First-principles data

| Crystal | Symmetry | System | Functional | Remark | Result | experiment |
|---|---|---|---|---|---|---|
| Ag2CdSiTe3Se | Cm | - | HSE06 | - | volume 30 Å³/atom | - |
| Ni3ScSi2 | C2/m | - | r²SCAN | - | modulus of elasticity in shear 78.7 GPa; modulus of elasticity in tension 204 GPa | - |
| MgN3PZn | Cc | - | HSE06 | - | calculated electronic band gap 4.7 eV | - |
| Cs2Cu2Sb2Se5 | P-1 | - | r²SCAN+rVV10 | - | modulus of elasticity in shear 11 GPa; modulus of elasticity in tension 28 GPa | - |
| GeHf | Pnma | - | r²SCAN+rVV10 | - | bulk modulus B 142 GPa | - |
| CaY2Ge4O12 | Cmme | - | the Bethe-Salpeter equation for an X-ray absorption spectrum (on r²SCAN's bands) | at one of O's 4 sites | O K-edge XANES first-peak cross section (BSE) 1.46 Mb | - |
| Ni4Y3Zn2 | Amm2 | (013) facet, NM calculation | r²SCAN+rVV10 | - | surface energy 1.6 J/m2 | - |
| Al5As3S3 | Pmm2 | - | an optimally tuned hybrid with spin-orbit coupling | - | calculated electronic band gap 2.7 eV | - |
| 1T-zirconium(IV) telluride | - | - | Meep, on r²SCAN+D4 | - | wire-grid extinction ratio (ER) at λ = 365 nm 16.9 dB; 365 nm transmittance as a wire-grid polarizer 73 % | - |
| Ga8BiAs7 | F-43m | - | HSE06 | - | calculated electronic band gap 0.5 eV | - |
| barium metatantalate (BaTa2O6) | P-31m | - | r²SCAN | - | density ρ 7.02 g cm⁻³; energy above the convex hull of competing phases 17 meV per atom; E_coh per atom 7.15 eV/atom | BaTa2O6 (hexagonal, P6/mmm): density = 7.65 g/cm³ (experimental density) |
| AlAsGaP | R3m | - | Boltzmann equation in r²SCAN | - | ratio of coherence conductivity κ_c to total lattice thermal conductivity κ_L at 300 K (BTE with the r2SCAN functional) 0.13 %; anisotropy factor κ_lat(max)/κ_lat(min) at T = 300 K from the BTE with the r2SCAN meta-GGA 1.14; 300 K lattice thermal conductivity (LTC) in the lowest-κ direction from r2SCAN Boltzmann transport calculations 45.46 W/m·K; mean relative phonon linewidth at 300 K (r2SCAN) 0.5 %; κ_l,avg (300 K, phonon BTE, r2SCAN) 49.66 W/m·K | - |
| Mg2NSc6 | Fm-3m | - | r²SCAN | - | ΔH_f -0.5 eV/atom | - |
| CrO(PO4) | Pnma | - | HSE06 | - | calculated smallest direct gap 3.18 eV | - |
| In2OY4 | I4/mmm | - | r²SCAN | - | volume 25 Å³/atom | - |
| lithium aluminum ditelluride (LiAlTe2) | I-42d | - | r²SCAN's bands fitted to HSE06's (with spin-orbit coupling) | - | SOC-included HSE06 gap of the input bands 2.84 eV | - |
| S6Sn5 | C2/m | - | r²SCAN+rVV10 | - | net transport spin polarization along the majority-spin direction 0.00 %; v_F (rms) 5.00 10⁵ m/s; smallest principal value of the plasma frequency tensor 2.47 eV; ρλ product 30.7 10⁻¹⁶ Ω m²; resistivity–mean free path product along the most favorable axis 24.2 10⁻¹⁶ Ω m²; product of bulk resistivity and mean free path along the least favourable axis 45.0 10⁻¹⁶ Ω m² | - |
| CaCu4P2 | P4_2/mnm | - | PBEsol | - | electrical resistivity due to phonon scattering at 300 K along the least resistive direction 10.69 μΩ-cm; electrical resistivity anisotropy ratio (max/min) 2.33; phonon-limited electrical resistivity at 77 K from the Ziman formula 2.15 μΩ-cm; phonon-limited TCR at 300 K 0.384 % per K; Drude transport lifetime τ_tr at T = 300 K 27.9 fs; ħω_p (PBEsol) 3.19 eV | - |
| Cu2HgO4 | C2/m | - | r²SCAN | - | magnetization M 0.0 Bohr magnetons per atom | - |
| Ga2Rh2Sr | Fddd | - | r²SCAN | - | density ρ 7.06 g cm⁻³; energy above the convex hull of competing phases -54 meV per atom; E_coh per atom 4.43 eV/atom; N(E_F) 0.02 per eV per atom | - |
| Al4Co2Mn | R-3m | - | r²SCAN | - | volume 13 Å³/atom | - |
| BiScO4 | I41md | - | G0W0 with spin-orbit coupling | - | calculated electronic band gap 1.7 eV | - |
| AsSb2Se2 | C2/m | - | r²SCAN+D4 | - | density ρ 5.90 g cm⁻³; energy above the convex hull of competing phases -3 meV per atom | - |
| N3PSn | P2_1 | (10-2) facet | r²SCAN | may be polar | surface energy 1.2 J/m2 | - |